Simulation summary

formula & space group & case & functional & remark & result \\
\hline
Sn$_4$S$_5$SeTe$_2$ & Pm & P substitutional on S (site 3 of 5), 1 in 10 & HSE06+D3(BJ) & - & electronic density of states near the Fermi level (within about 0.4 eV) 0.130 states/eV per atom \\
CaAg4Zn2 & I4/mmm & - & r²SCAN & - & ΔH$_f$ -0.17 eV per atom \\
Np$_2$Se$_5$(001) surface & P4$_2$/nmc & 15.5 Å film & rVV10 & doubtful: it includes the strain energy of another functional's geometry & surface energy σ 0.52 J/m^2 \\
MoPt$_5$Cu$_4$(101) surface & P4/mmm & 5.4 Å film & HSE06 & - & calculated energy band gap 0.00 eV \\
Ta$_3$C$_2$ & R$\bar{3}$c & - & PET-OMat-S (machine-learned potential) & - & lowest ω$_{opt}$(Γ) (< 0 if imaginary) 117.2 1/cm \\
MnSe & I-4m2 & - & PBEsol & - & a-axis lattice constant 4.070 Å; lattice parameter c 5.549 Å \\
Cs$_2$MoOF$_5$(100) surface & I4mm & 6.4 Å film & HSEsol & - & electron affinity χ 2.45 eV \\
TaW$_5$(110) surface & C2/m & 9.0 Å film & r2SCAN+SOC & - & work function 4.12 eV \\
Ta$_6$Zn$_7$ & R$\bar{3}$m & - & HSE06 & - & electronic density of states near the Fermi level (within about 0.4 eV) 0.363 states/eV per atom \\
V$_3$W$_6$Cr$_2$ & - & film, in (110) orientation,, about 8 Å thick (on the ordered crystal's own axes) & r²SCAN & - & calculated energy band gap 0.00 eV \\
Pd$_3$Cu$_2$(101) surface & P4/mmm & 10.8 Å film & PBEsol & doubtful & electronic density of states near the Fermi level (within about 0.2 eV) 1.011 states/eV per atom \\
PdSe6I2 & - & As substituting for Se (site 2 of 3) in a sheet, 1 in 24 & rVV10 & - & electron affinity χ 5.17 eV \\
Zr$_5$RuFe$_4$(101) surface & P4/mmm & 6.2 Å film & PBEsol+DMFT & - & calculated energy band gap 0.00 eV \\
K$_{2}$RbCl$_{3}$ & Immm & - & PET-OMAD-S (machine-learned potential) & - & ΔH$_f$ -1.98 eV per atom \\
Sc3Ir2Co & Cmmm & - & r2SCAN+rVV10 & doubtful: it includes the strain energy of another functional's geometry & ΔH$_f$ -0.88 eV per atom \\
kesterite Cu2ZnGeS4 & I-4 & Ti substituting for Ge, 1 in 4 & r²SCAN & - & a-axis lattice constant 5.314 Å; lattice parameter c 10.54 Å; average distance from the dopant site to its 4 nearest neighbors 2.293 Å; ΔV$_{atom}$/V$_{atom}$ 0.409 % \\
Cs$_5$HBr$_4$ & I4/mmm & - & HSE06 & - & ΔH$_f$ -1.59 eV per atom \\
Nb$_5$W & Cmmm & neutral antisite W on the Nb sublattice (next to 8 Nb), 24-atom cell, Nb-rich & PBEsol & - & E$_f$ 0.04 eV \\
MgZn$_3$S$_2$Se$_2$ & P3m1 & neutral antisite Se on the S sublattice (site 2 of 4), 64-atom cell, from the pure elements & r²SCAN & - & E$_f$ 0.24 eV \\
Y$_8$Ti(101) surface & I4/mmm & 8.8 Å film & r²SCAN & - & electronic density of states near the Fermi level (within about 0.2 eV) 1.628 states/eV per atom \\
Hf$_2$PdH$_2$ & I4/mmm & - & PBEsol & - & electronic density of states near the Fermi level (within about 0.2 eV) 0.632 states/eV per atom \\
ScRhAs(001) surface & Pnma & 15.0 Å film & PET-MAD-S 1.6 (machine-learned potential) & - & surface energy σ 1.84 J/m^2 \\
Pb$_6$TeSe$_3$Br$_4$ & P1 & - & LDA & doubtful: it includes the strain energy of another functional's geometry & ΔH$_f$ -0.79 eV per atom \\
MgPd$_{14}$In & P4/mmm & - & HSE06 & - & electronic density of states near the Fermi level (within about 0.4 eV) 0.777 states/eV per atom \\
La$_6$As$_2$S & C2/m & - & r²SCAN & - & crystallographic density D$_x$ 6.099 g/cm3; nearest-neighbor distance averaged over all atoms 2.983 Å; a-axis lattice constant 14.13 Å; cell parameter along the b axis 4.153 Å; lattice parameter c 9.432 Å; β (conventional cell) 92.41 degrees \\
Hf$_2$Nb$_2$WC$_5$ & R3m & B substitutional on C (next to 3 Hf and 3 W), 1 in 20 & r2SCAN+D3(BJ)-ATM & - & ΔE$_{sub}$ 0.16 eV \\
CaPdIn$_2$(001) surface & Cmcm & 11.6 Å film & r2SCAN+SOC & doubtful: it includes the strain energy of another functional's geometry & surface energy σ 1.12 J/m^2 \\
Sr$_3$Ca$_3$HfO$_8$ & C2/m & - & LDA & doubtful: it includes the strain energy of another functional's geometry & ΔH$_f$ -3.35 eV per atom \\
CuAl3 & R-3m & - & r²SCAN & - & electronic density of states near the Fermi level (within about 0.2 eV) 0.348 states/eV per atom \\
Ag2Cu3 & R-3m & - & PET-OMat-S (machine-learned potential) & - & B$_0$ 114 GPa \\
orange mercury(II) iodide & I4$_1$/amd & two-dimensional (2D) nanosheet, 2 layers & HSE06+D3 & - & ionization potential (IP) 6.89 eV \\
LaAuSTe & R-3m & - & HSE12s & doubtful & calculated energy band gap 0.27 eV \\